PtNiSr3O6 [R-3c, no. 167], neutral F_i, supercell size: 44 atoms, reference: pure elements
functional: r2SCAN
energy of formation: -1.5 eV

Ta2TiMgO8 [C2, no. 5], neutral V_O (next to 2 Ta and 1 Ti), supercell size: 48 atoms, reference: pure elements
functional: r²SCAN+D3(BJ)
remark: doubtful: the cell isn't fully relaxed
energy of formation: 5.7 eV